DFT results

At the r2SCAN, averaged at 300 K level, sulvanite-type Cu3TaS4 (space group P-43m) shows a mean hole effective mass m_h* of 0.99 mₑ.
According to r2SCAN+rVV10, averaged at 300 K, Sr2PbSe3 (space group I4/mmm, no. 139) has a mean hole effective mass m_h* of 0.25 mₑ.
According to r2SCAN+rVV10, averaged at 300 K, Ba2Sn (space group Pnma, no. 62) has a mean hole effective mass m_h* of 0.39 mₑ.
At the r2SCAN+D4, averaged at 300 K level, AgHg2AsCl2 (space group I-42d, no. 122) shows a mean hole effective mass m_h* of 1.52 mₑ.
At the r2SCAN+D4, averaged at 300 K level, platinum(II) iodide (space group Pnma, no. 62) shows a mean hole effective mass m_h* of 1.27 mₑ.
According to r2SCAN, averaged at 300 K, SrCdSn2O6 (space group R3, no. 146) has a mean hole effective mass m_h* of 4.42 mₑ.
According to r2SCAN, averaged at 300 K, NaAg3O2 (space group Ibam) has a mean hole effective mass m_h* of 1.10 mₑ.
At the r2SCAN+rVV10, averaged at 300 K level, manganese(III) chloride (space group R3, no. 146) shows a mean hole effective mass m_h* of 22.67 mₑ.
According to a calculation of effective masses (r2SCAN on HSE06's structure, without spin-orbit coupling), Ca5Sb2O2 (space group I4/mmm, no. 139) has a mean hole effective mass m_h* of 0.61 mₑ, a conduction-band density of states effective mass of 0.28 mₑ, an electron effective mass in the lightest direction of 0.10 mₑ, a heaviest principal electron mass of 0.56 mₑ, an energy of the next band above the CBM at the same k-point, relative to the CBM of 0.86 eV and a density of states effective mass of holes m_dh of 1.91 mₑ.
According to a calculation of effective masses (r2SCAN on HSE06+D3's structure, without spin-orbit coupling), InTeI (space group Pca2_1, no. 29) has a mean hole effective mass m_h* of 1.77 mₑ, a conduction-band density of states effective mass of 1.23 mₑ, an electron effective mass in the lightest direction of 0.53 mₑ, a heaviest principal electron mass of 0.71 mₑ, an energy of the next band above the CBM at the same k-point, relative to the CBM of 0.15 eV and a density of states effective mass of holes m_dh of 3.32 mₑ.
At the r2SCAN+rVV10, averaged at 300 K level, Ge2TeI2 (space group P-3m1, no. 164) shows a mean hole effective mass m_h* of 0.38 mₑ.
According to r2SCAN, averaged at 300 K, SrPbS2 (space group P4/mmm, no. 123) has a mean hole effective mass m_h* of 0.18 mₑ.
According to r2SCAN+rVV10, averaged at 300 K, InSCl (space group P2_1/m, no. 11) has a mean hole effective mass m_h* of 1.51 mₑ.
At the a calculation of effective masses (r2SCAN on HSE06's structure, without spin-orbit coupling) level, ZnGeSiO5 (space group C2/c, no. 15) shows a mean hole effective mass m_h* of 2.25 mₑ, a conduction-band density of states effective mass of 0.35 mₑ, an electron effective mass in the lightest direction of 0.34 mₑ, a heaviest principal electron mass of 0.37 mₑ, an energy of the next band above the CBM at the same k-point, relative to the CBM of 2.13 eV and a density of states effective mass of holes m_dh of 4.65 mₑ.
According to r2SCAN, averaged at 300 K, FeGeSe2 (space group Pc) has a mean hole effective mass m_h* of 0.24 mₑ.
At the a calculation of effective masses (r2SCAN on HSE06's structure, without spin-orbit coupling) level, CaTiN2 (space group Pmmn, no. 59) shows a mean hole effective mass m_h* of 0.63 mₑ, a conduction-band density of states effective mass of 1.14 mₑ, an electron effective mass in the lightest direction of 0.21 mₑ, an energy of the next band above the CBM at the same k-point, relative to the CBM of 1.71 eV, a valence-band density-of-states effective mass in r2SCAN of 0.85 mₑ and an effective hole mass m_h* along the direction of smallest mass of 0.45 mₑ.